Simulation summary

rev-vdW-DF2 gives RhH(PF3)4 adsorbed on Rh(111) precovered with 5.7 NH per nm² (1.57 nm² cell) (remark: an adsorbed state may be short-lived) a shortest Rh-Rh bond length at the adsorbate/surface interface of 2.86 Å, a nearest surface Rh distance from adsorbate P of 2.26 Å, a nearest surface Rh distance from adsorbate F of 2.40 Å, a nearest surface Rh distance from adsorbate H of 1.76 Å, a longest Rh-P bond length in the adsorbate of 2.45 Å and a longest F-P bond length in the adsorbate of 1.70 Å.